Ga1 La1 Sn2 [P4/mmm, No. 123]; r2SCAN; average QTAIM atomic volume of La: 22.6 Å3; average QTAIM atomic volume of Ga: 23.2 Å3; average QTAIM atomic volume of Sn: 28.7 Å3
Ag1 Au4 Ca1 [F-43m, No. 216]; r2SCAN; average volume per atom: 20 A^3/atom